Within r2SCAN + SOC, electrons in the conduction band of PbZrS3 [Pnma, orthorhombic] is found to have a Seebeck coefficient S at room temperature and doping concentration 1e+18 cm⁻³ of -614 uV/K, a Seebeck coefficient S at room temperature and doping concentration 1e+19 cm⁻³ of -417 uV/K, a Seebeck coefficient S at room temperature and doping concentration 1e+20 cm⁻³ of -228 uV/K and a Seebeck coefficient S at room temperature and doping concentration 1e+21 cm⁻³ of -66 uV/K. Electrons in the conduction band of ordered Mg0.2Cd0.8O [I4/m, tetragonal] was studied in r2SCAN + SOC (remark: The undoped crystal's own electrons and holes change the coefficient by 10 μV/K or more up to 10¹⁸ per cm³ at 600 K and up to 10¹⁹ at 900 K, and the second set's often at heavier doping and lower temperature too. Those values hang on the gap, and on giving electrons and holes the same relaxation time. r2SCAN usually makes a gap too narrow. HSE06 gives these bands a gap of 1.33 eV), where its Seebeck coefficient S at room temperature and doping concentration 1e+18 cm⁻³ equals -277 uV/K, its Seebeck coefficient S at room temperature and doping concentration 1e+19 cm⁻³ equals -110 uV/K and its Seebeck coefficient S at room temperature and doping concentration 1e+20 cm⁻³ equals -29 uV/K. Within r2SCAN + SOC, electrons in the conduction band of marcasite-type RuSb2 (remark: The undoped crystal's own electrons and holes change the coefficient by 10 μV/K or more up to 10¹⁹ per cm³ at 300 K, up to 10²⁰ at 600 K and up to 10²⁰ at 900 K, and the second set's often at heavier doping and lower temperature too. Those values, of which some even have their sign reversed, hang on the gap, and on giving electrons and holes the same relaxation time. HSE06 gives these bands a gap of 0.52 eV) is found to have a Seebeck coefficient S at room temperature and doping concentration 1e+18 cm⁻³ of -144 uV/K, a Seebeck coefficient S at room temperature and doping concentration 1e+19 cm⁻³ of -324 uV/K, a Seebeck coefficient S at room temperature and doping concentration 1e+20 cm⁻³ of -154 uV/K and a Seebeck coefficient S at room temperature and doping concentration 1e+21 cm⁻³ of -45 uV/K. Within HSE06 + SOC, electrons in inverse spinel Mg2SnO4 [Imma] is found to have a Seebeck coefficient S at room temperature and doping concentration 1e+18 cm⁻³ of -351 uV/K, a Seebeck coefficient S at room temperature and doping concentration 1e+19 cm⁻³ of -166 uV/K and a Seebeck coefficient S at room temperature and doping concentration 1e+20 cm⁻³ of -47 uV/K. Within r2SCAN + SOC, positive charge carriers (holes) in LaHfTaO6 [P-31c, trigonal] is found to have a Seebeck coefficient S at room temperature and doping concentration 1e+18 cm⁻³ of 699 uV/K, a Seebeck coefficient S at room temperature and doping concentration 1e+19 cm⁻³ of 501 uV/K, a Seebeck coefficient S at room temperature and doping concentration 1e+20 cm⁻³ of 305 uV/K and a Seebeck coefficient S at room temperature and doping concentration 1e+21 cm⁻³ of 121 uV/K. Within r2SCAN + SOC, electrons in Li3AlN2 [Ia-3] is found to have a Seebeck coefficient S at room temperature and doping concentration 1e+18 cm⁻³ of -468 uV/K, a Seebeck coefficient S at room temperature and doping concentration 1e+19 cm⁻³ of -275 uV/K, a Seebeck coefficient S at room temperature and doping concentration 1e+20 cm⁻³ of -108 uV/K and a Seebeck coefficient S at room temperature and doping concentration 1e+21 cm⁻³ of -27 uV/K. Positive charge carriers (holes) in TbCuPb [P6_3mc, hexagonal] was studied in r2SCAN + SOC (remark: The undoped crystal's own electrons and holes change the coefficient by 10 μV/K or more up to 10²⁰ per cm³ at 300 K, up to 10²⁰ at 600 K and up to 10²¹ at 900 K, and the second set's often at heavier doping and lower temperature too. Those values, of which some even have their sign reversed, hang on the overlap, and on giving electrons and holes the same relaxation time. r2SCAN can close a real gap. In the DFT code and without spin-orbit coupling, HSE06 gives these bands no gap), where its Seebeck coefficient S at room temperature and doping concentration 1e+18 cm⁻³ equals -16 uV/K, its Seebeck coefficient S at room temperature and doping concentration 1e+19 cm⁻³ equals -16 uV/K, its Seebeck coefficient S at room temperature and doping concentration 1e+20 cm⁻³ equals -16 uV/K and its Seebeck coefficient S at room temperature and doping concentration 1e+21 cm⁻³ equals 6 uV/K. Within HSE06 + SOC, holes in CdSiAsP [I212121] is found to have a Seebeck coefficient S at room temperature and doping concentration 1e+18 cm⁻³ of 396 uV/K, a Seebeck coefficient S at room temperature and doping concentration 1e+19 cm⁻³ of 223 uV/K, a Seebeck coefficient S at room temperature and doping concentration 1e+20 cm⁻³ of 128 uV/K and a Seebeck coefficient S at room temperature and doping concentration 1e+21 cm⁻³ of 68 uV/K. Within r2SCAN + SOC, electrons in SrMo2O4(AsO4)2 [P21/c] is found to have a Seebeck coefficient S at room temperature and doping concentration 1e+18 cm⁻³ of -687 uV/K, a Seebeck coefficient S at room temperature and doping concentration 1e+19 cm⁻³ of -489 uV/K, a Seebeck coefficient S at room temperature and doping concentration 1e+20 cm⁻³ of -292 uV/K and a Seebeck coefficient S at room temperature and doping concentration 1e+21 cm⁻³ of -113 uV/K. Within r2SCAN + SOC, positive charge carriers (holes) in La3AsS6 [Cmc2_1, orthorhombic] is found to have a Seebeck coefficient S at room temperature and doping concentration 1e+18 cm⁻³ of 611 uV/K, a Seebeck coefficient S at room temperature and doping concentration 1e+19 cm⁻³ of 413 uV/K, a Seebeck coefficient S at room temperature and doping concentration 1e+20 cm⁻³ of 222 uV/K and a Seebeck coefficient S at room temperature and doping concentration 1e+21 cm⁻³ of 61 uV/K. Positive charge carriers (holes) in ScGaS3 [Pnma, orthorhombic] was studied in r2SCAN + SOC, where its Seebeck coefficient S at room temperature and doping concentration 1e+18 cm⁻³ equals 585 uV/K, its Seebeck coefficient S at room temperature and doping concentration 1e+19 cm⁻³ equals 389 uV/K, its Seebeck coefficient S at room temperature and doping concentration 1e+20 cm⁻³ equals 210 uV/K and its Seebeck coefficient S at room temperature and doping concentration 1e+21 cm⁻³ equals 81 uV/K. Within HSE06 + SOC, electrons in the conduction band of As2TeSe2 [R3m, rhombohedral] is found to have a Seebeck coefficient S at room temperature and doping concentration 1e+18 cm⁻³ of -323 uV/K, a Seebeck coefficient S at room temperature and doping concentration 1e+19 cm⁻³ of -167 uV/K, a Seebeck coefficient S at room temperature and doping concentration 1e+20 cm⁻³ of -90 uV/K and a Seebeck coefficient S at room temperature and doping concentration 1e+21 cm⁻³ of -52 uV/K. Within r2SCAN + SOC, positive charge carriers (holes) in Ba2PdH4 [Pnma, orthorhombic] is found to have a Seebeck coefficient S at room temperature and doping concentration 1e+18 cm⁻³ of 643 uV/K, a Seebeck coefficient S at room temperature and doping concentration 1e+19 cm⁻³ of 445 uV/K, a Seebeck coefficient S at room temperature and doping concentration 1e+20 cm⁻³ of 255 uV/K and a Seebeck coefficient S at room temperature and doping concentration 1e+21 cm⁻³ of 98 uV/K. Within HSE06 + SOC, electrons in Ba3Sc2WO9 [P-3m1] is found to have a Seebeck coefficient S at room temperature and doping concentration 1e+18 cm⁻³ of -557 uV/K, a Seebeck coefficient S at room temperature and doping concentration 1e+19 cm⁻³ of -367 uV/K, a Seebeck coefficient S at room temperature and doping concentration 1e+20 cm⁻³ of -222 uV/K and a Seebeck coefficient S at room temperature and doping concentration 1e+21 cm⁻³ of -110 uV/K. Within r2SCAN + SOC, positive charge carriers (holes) in KNOF2 [Pnma, orthorhombic] (remark: The holes are so heavy that they may hop rather than move in bands, which the calculation assumes) is found to have a Seebeck coefficient S at room temperature and doping concentration 1e+18 cm⁻³ of 877 uV/K, a Seebeck coefficient S at room temperature and doping concentration 1e+19 cm⁻³ of 678 uV/K, a Seebeck coefficient S at room temperature and doping concentration 1e+20 cm⁻³ of 480 uV/K and a Seebeck coefficient S at room temperature and doping concentration 1e+21 cm⁻³ of 281 uV/K. Within HSE06 + SOC, positive charge carriers (holes) in ZnAl2TeSe3 [P1, triclinic] is found to have a Seebeck coefficient S at room temperature and doping concentration 1e+18 cm⁻³ of 536 uV/K, a Seebeck coefficient S at room temperature and doping concentration 1e+19 cm⁻³ of 345 uV/K, a Seebeck coefficient S at room temperature and doping concentration 1e+20 cm⁻³ of 189 uV/K and a Seebeck coefficient S at room temperature and doping concentration 1e+21 cm⁻³ of 64 uV/K. Electrons in Rb2PtTe2 [Immm] was studied in HSE06 + SOC, where its Seebeck coefficient S at room temperature and doping concentration 1e+18 cm⁻³ equals -574 uV/K, its Seebeck coefficient S at room temperature and doping concentration 1e+19 cm⁻³ equals -377 uV/K, its Seebeck coefficient S at room temperature and doping concentration 1e+20 cm⁻³ equals -188 uV/K and its Seebeck coefficient S at room temperature and doping concentration 1e+21 cm⁻³ equals -39 uV/K. Positive charge carriers (holes) in ordered Mg0.75Hg0.25O [Cmmm, orthorhombic] was studied in HSE06 + SOC, where its Seebeck coefficient S at room temperature and doping concentration 1e+18 cm⁻³ equals 625 uV/K, its Seebeck coefficient S at room temperature and doping concentration 1e+19 cm⁻³ equals 426 uV/K, its Seebeck coefficient S at room temperature and doping concentration 1e+20 cm⁻³ equals 228 uV/K and its Seebeck coefficient S at room temperature and doping concentration 1e+21 cm⁻³ equals 54 uV/K. Positive charge carriers (holes) in Zr3Pd4Bi4 [I-42m, tetragonal] was studied in HSE06 + SOC, where its Seebeck coefficient S at room temperature and doping concentration 1e+18 cm⁻³ equals 546 uV/K, its Seebeck coefficient S at room temperature and doping concentration 1e+19 cm⁻³ equals 350 uV/K, its Seebeck coefficient S at room temperature and doping concentration 1e+20 cm⁻³ equals 168 uV/K and its Seebeck coefficient S at room temperature and doping concentration 1e+21 cm⁻³ equals 65 uV/K. Holes in Ag2ScInO4 [P-3m1] was studied in r2SCAN + SOC (remark: The undoped crystal's own electrons and holes change the coefficient by 10 μV/K or more up to 10¹⁸ per cm³ at 900 K, and the second set's often at heavier doping and lower temperature too. Those values hang on the gap, and on giving electrons and holes the same relaxation time. r2SCAN usually makes a gap too narrow. HSE06 gives these bands a gap of 2.16 eV), where its Seebeck coefficient S at room temperature and doping concentration 1e+18 cm⁻³ equals 701 uV/K, its Seebeck coefficient S at room temperature and doping concentration 1e+19 cm⁻³ equals 502 uV/K, its Seebeck coefficient S at room temperature and doping concentration 1e+20 cm⁻³ equals 307 uV/K and its Seebeck coefficient S at room temperature and doping concentration 1e+21 cm⁻³ equals 129 uV/K. Electrons in the conduction band of ordered Sn0.5Ge0.5Te [Pm, monoclinic] was studied in HSE06 + SOC, where its Seebeck coefficient S at room temperature and doping concentration 1e+19 cm⁻³ equals -108 uV/K and its Seebeck coefficient S at room temperature and doping concentration 1e+20 cm⁻³ equals -69 uV/K. Within HSE06 + SOC, positive charge carriers (holes) in AgSeF5 [Cc, monoclinic] (remark: The holes are so heavy that they may hop rather than move in bands, which the calculation assumes) is found to have a Seebeck coefficient S at room temperature and doping concentration 1e+18 cm⁻³ of 793 uV/K, a Seebeck coefficient S at room temperature and doping concentration 1e+19 cm⁻³ of 595 uV/K, a Seebeck coefficient S at room temperature and doping concentration 1e+20 cm⁻³ of 396 uV/K and a Seebeck coefficient S at room temperature and doping concentration 1e+21 cm⁻³ of 195 uV/K. Within r2SCAN + SOC, electrons in the conduction band of normal spinel MgGa2O4 is found to have a Seebeck coefficient S at room temperature and doping concentration 1e+18 cm⁻³ of -342 uV/K, a Seebeck coefficient S at room temperature and doping concentration 1e+19 cm⁻³ of -159 uV/K and a Seebeck coefficient S at room temperature and doping concentration 1e+20 cm⁻³ of -44 uV/K. Electrons in the conduction band of BaGaTaO5 [C2/c, monoclinic] was studied in r2SCAN + SOC, where its Seebeck coefficient S at room temperature and doping concentration 1e+18 cm⁻³ equals -470 uV/K, its Seebeck coefficient S at room temperature and doping concentration 1e+19 cm⁻³ equals -276 uV/K, its Seebeck coefficient S at room temperature and doping concentration 1e+20 cm⁻³ equals -116 uV/K and its Seebeck coefficient S at room temperature and doping concentration 1e+21 cm⁻³ equals -59 uV/K. Electrons in SrPdPt2O6 [Cmmm] was studied in HSE06 + SOC, where its Seebeck coefficient S at room temperature and doping concentration 1e+18 cm⁻³ equals -553 uV/K, its Seebeck coefficient S at room temperature and doping concentration 1e+19 cm⁻³ equals -356 uV/K, its Seebeck coefficient S at room temperature and doping concentration 1e+20 cm⁻³ equals -168 uV/K and its Seebeck coefficient S at room temperature and doping concentration 1e+21 cm⁻³ equals -49 uV/K. Electrons in AgInW2O8 [P2/c] was studied in r2SCAN + SOC, where its Seebeck coefficient S at room temperature and doping concentration 1e+18 cm⁻³ equals -727 uV/K, its Seebeck coefficient S at room temperature and doping concentration 1e+19 cm⁻³ equals -529 uV/K, its Seebeck coefficient S at room temperature and doping concentration 1e+20 cm⁻³ equals -333 uV/K and its Seebeck coefficient S at room temperature and doping concentration 1e+21 cm⁻³ equals -148 uV/K. Positive charge carriers (holes) in ZnMoO4 [P-1, triclinic] was studied in r2SCAN + SOC (remark: The holes are so heavy that they may hop rather than move in bands, which the calculation assumes), where its Seebeck coefficient S at room temperature and doping concentration 1e+18 cm⁻³ equals 727 uV/K, its Seebeck coefficient S at room temperature and doping concentration 1e+19 cm⁻³ equals 528 uV/K, its Seebeck coefficient S at room temperature and doping concentration 1e+20 cm⁻³ equals 330 uV/K and its Seebeck coefficient S at room temperature and doping concentration 1e+21 cm⁻³ equals 130 uV/K. Within HSE, electrons in the conduction band of Sm2(CN2)3 [C2/m, monoclinic] is found to have a Seebeck coefficient S at room temperature and doping concentration 1e+18 cm⁻³ of -593 uV/K, a Seebeck coefficient S at room temperature and doping concentration 1e+19 cm⁻³ of -395 uV/K, a Seebeck coefficient S at room temperature and doping concentration 1e+20 cm⁻³ of -201 uV/K and a Seebeck coefficient S at room temperature and doping concentration 1e+21 cm⁻³ of -38 uV/K. Within r2SCAN + SOC, electrons in In2S3 [Cmc21] is found to have a Seebeck coefficient S at room temperature and doping concentration 1e+18 cm⁻³ of -280 uV/K, a Seebeck coefficient S at room temperature and doping concentration 1e+19 cm⁻³ of -111 uV/K and a Seebeck coefficient S at room temperature and doping concentration 1e+20 cm⁻³ of -28 uV/K. Within HSE06 + SOC, positive charge carriers (holes) in Ga2Se2S [Cc, monoclinic] is found to have a Seebeck coefficient S at room temperature and doping concentration 1e+18 cm⁻³ of 516 uV/K, a Seebeck coefficient S at room temperature and doping concentration 1e+19 cm⁻³ of 321 uV/K, a Seebeck coefficient S at room temperature and doping concentration 1e+20 cm⁻³ of 151 uV/K and a Seebeck coefficient S at room temperature and doping concentration 1e+21 cm⁻³ of 60 uV/K. Electrons in the conduction band of BaPtO2 [Cmcm, orthorhombic] was studied in HSE06 + SOC, where its Seebeck coefficient S at room temperature and doping concentration 1e+18 cm⁻³ equals -440 uV/K, its Seebeck coefficient S at room temperature and doping concentration 1e+19 cm⁻³ equals -246 uV/K, its Seebeck coefficient S at room temperature and doping concentration 1e+20 cm⁻³ equals -86 uV/K and its Seebeck coefficient S at room temperature and doping concentration 1e+21 cm⁻³ equals -22 uV/K. Within HSE06 + SOC, holes in LaZnPO [P4/nmm] is found to have a Seebeck coefficient S at room temperature and doping concentration 1e+18 cm⁻³ of 535 uV/K, a Seebeck coefficient S at room temperature and doping concentration 1e+19 cm⁻³ of 342 uV/K, a Seebeck coefficient S at room temperature and doping concentration 1e+20 cm⁻³ of 174 uV/K and a Seebeck coefficient S at room temperature and doping concentration 1e+21 cm⁻³ of 44 uV/K.